Computed values

Task: estimate the r2SCAN+D3(BJ) result for the (10-10) surface of Ca3RhIn3Ge2 in P-62m (19.0 Å film).
Answer: electronic DOS in a window of about ±0.2 eV centered on the Fermi energy 0.621 states/eV per atom